Computed values

When rhombohedral K4BeP2 (space group R-3m) is calculated with evGW0@r²SCAN, the calculated smallest valence-to-conduction band gap at the same k-point is 2.685 eV.
We ran HSE on tetragonal SnSi6C7 (space group I-4m2) and found that its calculated smallest valence-to-conduction band gap at the same k-point is 1.974 eV.
We ran WC on orthorhombic SrCaPb2O6 (space group Pmc21) and found that its calculated smallest valence-to-conduction band gap at the same k-point is 0.910 eV.
We ran RS-DDH+SOC on rhombohedral MgZn4Se3Te2 (space group R3m) and found that its calculated smallest valence-to-conduction band gap at the same k-point is 1.330 eV.